formula, case, method, quadrupole coupling constant C_Q(²⁷Al) [MHz], Voronoi spin population of the atom [electrons]
wurtzite aluminum nitride, "pair made of Y replacing Al and Y replacing Al (Y_Al–Y_Al), charge -1, spin 1/2, about Cs symmetry, nucleus: Al with 4 N at 1.85 to 1.90 Å, 3.18 Å from the atom with the most spin, mean of 2 alike", r²SCAN on HSE06 geometries, -2.57, 0.005
corundum (alumina), "Tc replacing Al (Tc_Al), charge +3, spin 1/2, about C1 symmetry, nucleus: Al with 6 O at 1.81 to 2.08 Å, 3.61 Å from the atom with the most spin", r²SCAN on HSE06 geometries, 4.43, 0.005